Simulation summary

According to r²SCAN+rVV10, CsNdS2 (P63/mmc) (remark: 4f levels left out) has a theoretical band gap of 2.50 eV.